We ran DFT (r2SCAN) on silicon substituted for molybdenum at the (103)[010] symmetrical tilt grain boundary in C11b-structured MoSi2 (substituting on the most compressed Mo site, one antisite atom per 0.99 nm²) (remark: not checked against measurements) and found that its segregation energy from substitutional solution in the MoSi2 bulk (negative when the solute is bound) is 0.07 eV.